{"compound": "methylated amorphous SiO2 with 2.8 Si-CH3/nm² and 1.4 OH/nm² (model of SiOCH)", "system": "reaction O-H* + MoO2Cl2 → O-MoO2Cl* + HCl at a full inhibitor layer of trimethoxy(propyl)silane (bound by Si(nPr)(OMe)3 + H* → SiC5H13O2* + CH4O; 0.7 per nm²), 1.45 nm² cell, gas at 10 Pa", "method": "transition-state theory on ωB97M-V//r2SCAN+rVV10", "remark": "not checked against measurements; one patch of a glass that a learned potential made; the slab may have a lower form; with estimated vibrations", "Arrhenius activation energy of the reaction from the adsorbed state at 400 °C [eV]": 1.24, "log k (base 10, k in s⁻¹) for the surface reaction from the adsorbed state at 400 °C": 3.9, "log k_b (base 10, backward reaction, s⁻¹) at 400 °C": 7.2, "log10 of the reaction probability per surface collision at 400 °C": -10.1}